Calculated properties

[HSE06] InSn (No. 123) (remark: without LO-TO splitting): highest zone-center phonon frequency = 79 cm⁻¹
[WC] Na3AuO (No. 221): lowest optical phonon at the zone centre (negative if imaginary) = 105.2 cm⁻¹